Formula; Space group; Method; E_form [eV/atom]
PdGe2; Pnnm; DFT-r2SCAN; -0.18
YRh2IrGa4; R-3m; DFT-r2SCAN; -0.70
Zr4C2SbS; P-6m2; DFT-r2SCAN; -1.23
Zn3Al7; C2/m; DFT-r2SCAN; 0.04
Sr4NCl5; C2/m; r²SCAN+rVV10; -2.37
FrMnF3; Pm-3m; r²SCAN+U; -2.95
Mg2Pd4In3; P-3m1; DFT-r2SCAN; -0.59
SrPtZn2; R3m; DFT-r2SCAN; -0.62